{"formula": "ordered CoNiGe₀.₇₅Si₁.₂₅", "sg": "Pm, monoclinic", "xc": "PBEsol", "density of states N(E) averaged over approximately E_F ± 0.4 eV [states/eV per atom]": 0.384}
{"formula": "MnPbO₃ (manganese lead oxide)", "sg": "R3m, rhombohedral", "case": "in the MnSnO₃ lattice", "xc": "PBEsol", "density of states N(E) averaged over approximately E_F ± 0.4 eV [states/eV per atom]": 0.220, "degree of spin polarisation around E_F [%]": 92.63, "maximum site-projected spin moment [Bohr magnetons]": 2.662}
{"formula": "IrCo", "sg": "R-3m", "case": "+2.4% uniaxial strain along [0001], other dimensions held", "xc": "PBE", "density of states N(E) averaged over approximately E_F ± 0.4 eV [states/eV per atom]": 1.291, "maximum site-projected spin moment [Bohr magnetons]": 1.562}
{"formula": "cobalt pentlandite (Co₉S₈)", "case": "ε_biax = +1.5% in the (110) plane", "xc": "PBEsol", "density of states N(E) averaged over approximately E_F ± 0.4 eV [states/eV per atom]": 0.422, "strain-induced change in total energy [meV per atom]": 4.482, "⟨σ_∥⟩ (tension positive) [GPa]": 3.728}
{"formula": "Sn₂Si₄C₅Ge", "sg": "Pm, monoclinic", "case": "uniaxial strain ∥ [100]: +2.4%", "xc": "LDA", "density of states N(E) averaged over approximately E_F ± 0.4 eV [states/eV per atom]": 0.100}
{"formula": "Pb₃Si₄Ge₇", "sg": "Cm, monoclinic", "xc": "LDA", "density of states N(E) averaged over approximately E_F ± 0.4 eV [states/eV per atom]": 0.124}
{"formula": "δ-MoN", "sg": "P6₃mc, hexagonal", "case": "under biaxial strain of +2% in the (0001) plane, other dimensions fixed", "xc": "LDA", "density of states N(E) averaged over approximately E_F ± 0.4 eV [states/eV per atom]": 0.395, "strain-induced change in total energy [meV per atom]": 18.36, "⟨σ_∥⟩ (tension positive) [GPa]": 14.82}
{"formula": "BiVTe₄ (bismuth vanadium telluride)", "sg": "Pmn2₁, orthorhombic", "xc": "PBE+D3(BJ)", "density of states N(E) averaged over approximately E_F ± 0.4 eV [states/eV per atom]": 0.610, "degree of spin polarisation around E_F [%]": 36.05, "maximum site-projected spin moment [Bohr magnetons]": 1.238}
{"formula": "Ta₂P₃ (tantalum phosphide)", "sg": "Pnma, orthorhombic", "xc": "LAK", "density of states N(E) averaged over approximately E_F ± 0.4 eV [states/eV per atom]": 0.390}
{"formula": "B6N3AsP2", "sg": "Cm", "case": "+1% biaxial strain in the (001) plane", "xc": "PBEsol", "density of states N(E) averaged over approximately E_F ± 0.4 eV [states/eV per atom]": 0.039, "strain-induced change in total energy [meV per atom]": 3.324, "⟨σ_∥⟩ (tension positive) [GPa]": 5.864}
{"formula": "W₂TiIrO₈ (tungsten titanium iridium oxide)", "sg": "Cmm2, orthorhombic", "xc": "PW91", "density of states N(E) averaged over approximately E_F ± 0.4 eV [states/eV per atom]": 0.386}
{"formula": "Sb", "sg": "R-3m, rhombohedral", "xc": "LDA", "remark": "doubtful", "density of states N(E) averaged over approximately E_F ± 0.4 eV [states/eV per atom]": 0.425}